ωB97M-V/C-PCM//B3LYP-D4 run on aqueous-phase oxidation of SiH(SiH3)2-SiH3 (a model cluster for silicon) by HO2⁻ at the Si-Si bond, 1 mol L⁻¹ etchant, stepwise oxidation mechanism, no extra explicit waters (remark: this method missed its lab check; no saddle was found, so a constrained structure stands in for it; in ωB97M-V/SMD it lies below a neighboring minimum, so is no barrier from that side; with so few waters the separated reactants lie too high, so the etchant seems too reactive) finished: Gibbs free energy of the first transition state (Si-O bond formation) relative to the separated reactants at 25 °C = -2.2 kJ mol⁻¹
LC-ωPBE-D3(BJ)/SMD//B3LYP-D4 run on the aqueous cleavage of the Si-Sn bond of SiH2(OH)-SnH3 (a cluster model of SiGeSn) by HF2⁻, 3 further explicit waters, etchant at 1 mol/L, associative path (remark: this method missed its lab check; no saddle was found, so a constrained structure stands in for it) finished: Gibbs free energy of the first transition state (Si-F bond formation) relative to the separated reactants at 25 °C = 50.8 kJ mol⁻¹
ωB97M-V/SMD//B3LYP-D4 run on SiF3-SiF3/HF2⁻ etch reaction (silicon cluster model, Si-Si bond breaking, aqueous), 3 additional explicit H₂O, etchant at 1 mol L⁻¹, associative reaction path (remark: this method missed its lab check; no saddle was found, so a constrained structure stands in for it) finished: Gibbs free energy of the first transition state (Si-F bond formation) relative to the separated reactants at 25 °C = -22.0 kJ mol⁻¹
DLPNO-CCSD(T)/CBS//B3LYP-D4 plus ωB97M-V/SMD solvation run on aqueous cleavage of the Si-O bond of Si(OH)3-OH by water (helped by NH4⁺), 3 additional explicit H₂O, etchant at 1 mol L⁻¹, associative reaction path (remark: this method missed its lab check; in ωB97M-V/SMD it lies below a neighboring minimum, so is no barrier from that side) finished: free energy of TS1 (Si–O formation with H transfer) relative to the isolated reactants at 25 °C = 96.7 kJ mol⁻¹, G(TS2) − G(separated reactants) for Si–O bond breaking with H transfer at 25 °C = 94.5 kJ mol⁻¹
LC-ωPBE-D3(BJ)/SMD//B3LYP-D4 run on Si–Si bond cleavage in the silicon cluster model Si(SiH3)2F-SiH3 by HF2⁻ in the presence of NH4⁺ in aqueous solution, 3 more waters included explicitly, 1 mol dm⁻³ etchant with its components already associated, proceeds associatively (remark: this method missed its lab check; no saddle was found, so a constrained structure stands in for it) finished: free energy of TS1 (Si–F formation with H transfer) relative to the isolated reactants at 25 °C = 48.1 kJ mol⁻¹
PBE0-D3(BJ)/SMD//B3LYP-D4 run on the aqueous cleavage of the Ge-Ge bond of GeH(GeH3)2-GeH3 (a cluster model of germanium) by OH⁻ with N(CH3)4⁺, 3 further explicit waters, etchant at 1 mol/L, its parts already together, direct path with no adduct (remark: this method missed its lab check; no saddle was found, so a constrained structure stands in for it) finished: free energy of TS1 (forming Ge-O, breaking Ge-Ge) relative to isolated reactants at 25 °C = 95.1 kJ mol⁻¹
PBE0-D3(BJ)/SMD//B3LYP-D4 run on Ge–Ge bond scission by NH2O⁻ in water for the germanium model cluster GeH(GeH3)(OH)–GeH3, 3 additional explicit H₂O, etchant at 1 mol L⁻¹, associative reaction path (remark: this method missed its lab check; no saddle was found, so a constrained structure stands in for it) finished: Gibbs free energy of the first transition state (Ge-O bond formation) relative to the separated reactants at 25 °C = 23.5 kJ mol⁻¹
PBE0-D3(BJ)/SMD//B3LYP-D4 run on the aqueous cleavage of the Ge-Ge bond of GeH2(GeH3)-GeH3 (a cluster model of germanium) by F⁻, 4 further explicit waters, etchant at 1 mol/L, direct path with no adduct (remark: this method missed its lab check; no saddle was found, so a constrained structure stands in for it) finished: free energy of TS1 (forming Ge-F, breaking Ge-Ge) relative to isolated reactants at 25 °C = 145.9 kJ mol⁻¹, G_rel(TS2) at 25 °C (Ge–O bond making, isolated reactants = 0) = 144.5 kJ mol⁻¹
ωB97M-V/SMD//B3LYP-D4 run on Zr(OH)3-OZr(OH)3 + H2C2O4 Zr-O bond-cleavage step in water, on a cluster model of ZrO2, with 3 extra explicit water molecules and 1 M etchant, route where the new group first attaches to the metal (remark: this method missed its lab check; in ωB97M-V/SMD it lies below a neighboring minimum, so is no barrier from that side; includes the metal's uptake of water; the metal may hold too few waters; forms with a further bridge, which can be much lower, were left out) finished: Gibbs free energy of the first transition state (Zr-O bond formation) relative to the separated reactants at 25 °C = -91.6 kJ mol⁻¹
DLPNO-CCSD(T)/CBS//B3LYP-D4 plus ωB97M-V/SMD solvation run on aqueous-phase oxidation of Si(SiH3)F2-SiH3 (a model cluster for silicon) by HO2⁻ at the Si-Si bond, with 1 more explicit water and 1 M etchant, oxidation over multiple steps (remark: this method missed its lab check; no saddle was found, so a constrained structure stands in for it; with so few waters the separated reactants lie too high, so the etchant seems too reactive) finished: Gibbs free energy of the first transition state (Si-O bond formation) relative to the separated reactants at 25 °C = 24.7 kJ mol⁻¹
r2SCAN-D4/SMD//B3LYP-D4 run on Si–C bond-breaking reaction of SiF3-C(SiH3)3 (a cluster modeling SiC or SiCO) with HF2⁻ in water, 3 additional explicit H₂O, etchant at 1 mol L⁻¹, associative reaction path (remark: this method missed its lab check; no saddle was found, so a constrained structure stands in for it) finished: Gibbs free energy of the first transition state (Si-F bond formation) relative to the separated reactants at 25 °C = 33.4 kJ mol⁻¹, Gibbs energy of the third transition state relative to the separated reactants (Si-C breaks, 25 °C) = 65.4 kJ/mol
r2SCAN-D4/SMD//B3LYP-D4 run on aqueous reaction in which HO2⁻, keeping its O-O bond, cleaves the Ti-N bond of Ti(OH)3-NH2, modelling the oxidized surface of a nitride of Ti, with 3 extra explicit water molecules and 1 M etchant, route where the new group first attaches to the metal (remark: this method missed its lab check; includes the metal's uptake of water; the metal may hold too few waters) finished: G_rel of the 1st TS (Ti–O formation with 2-fold H transfer, 25 °C, separated reactants as reference) = -27.5 kJ mol⁻¹, Gibbs free energy of TS2 (Ti–N bond cleavage) relative to the separated reactants at 25 °C = -46.5 kJ mol⁻¹
ωB97M-V/SMD//B3LYP-D4 run on H3O⁺-assisted cleavage of the Ge–O bond by HF in water for the Ge(SiH3)3-OH cluster model of SiGe, 3 more waters included explicitly, 1 mol dm⁻³ etchant with its components already associated, proceeds associatively (remark: this method missed its lab check; no saddle was found, so a constrained structure stands in for it) finished: free energy of TS1 (Ge–F formation with H transfer) relative to the isolated reactants at 25 °C = 27.6 kJ mol⁻¹
ωB97M-V/SMD//B3LYP-D4 run on HCl-mediated Ti–O bond scission in the TiO2 model cluster Ti(OH)F2-OTi(OH)3 in water, explicit solvation by 3 extra waters, 1 molar etchant in preassociated form, bond from metal to entering group formed first (remark: this method missed its lab check; the vibrations don't confirm a saddle; includes the metal's uptake of water; the metal may hold too few waters; forms with a further bridge, which can be much lower, were left out) finished: Gibbs free energy of the first transition state (Ti-Cl bond formation) relative to the separated reactants at 25 °C = -4.7 kJ mol⁻¹
r2SCAN-D4/SMD//B3LYP-D4 run on the aqueous cleavage of the Ge-Ge bond of Ge(GeH3)3-GeH3 (a cluster model of germanium) by OH⁻ with N(CH3)4⁺, 3 further explicit waters, etchant at 1 mol/L, its parts already together, direct path with no adduct (remark: this method missed its lab check; no saddle was found, so a constrained structure stands in for it) finished: free energy of TS1 (forming Ge-O, breaking Ge-Ge) relative to isolated reactants at 25 °C = 105.3 kJ mol⁻¹
ωB97M-V/SMD//B3LYP-D4 run on H3PO4-mediated Si–O bond scission in the SiO2 model cluster Si(OH)3-OSiH3 in water, 2 additional explicit H₂O, etchant at 1 mol L⁻¹, associative reaction path (remark: this method missed its lab check; a structure keeps a stray imaginary mode) finished: Gibbs free energy of the first transition state (Si-O bond formation) relative to the separated reactants at 25 °C = 43.1 kJ mol⁻¹, ΔG(IM2) relative to isolated reactants (adduct, T = 25 °C) = 57.5 kJ mol⁻¹
LC-ωPBE-D3(BJ)/SMD//B3LYP-D4 run on splitting of Si(OSiH3)(CH3)2–OSiH3 (a cluster mimicking low-k organosilica) at the Si–O bond by H2PO4⁻ under aqueous conditions, 3 additional explicit H₂O, etchant at 1 mol L⁻¹, associative reaction path (remark: this method missed its lab check; no saddle was found, so a constrained structure stands in for it; in ωB97M-V/SMD it lies below a neighboring minimum, so is no barrier from that side) finished: Gibbs free energy of the first transition state (Si-O bond formation) relative to the separated reactants at 25 °C = 68.1 kJ mol⁻¹